CrLaS3(001) surface [#62], 6.5 Å thick film
functional: r²SCAN
ionization energy: 4.96 eV